bare a-InGaZnO₄ surface, surface Zn atom (bonded to 3 O; 1.2 Å below the adsorbate-free surface's top heavy atom) beside intact adsorbed SiMe3(NHSiMe3), adsorption density 0.86 nm⁻²; HSE06 ΔSCF on r2SCAN+rVV10 geometries (remark: its lab check passed, but had no case like this; one small patch, and a learned potential made the glass; a bond of the surface opens); ΔBE(Zn 2p3/2) vs. the substrate peak 0.26 eV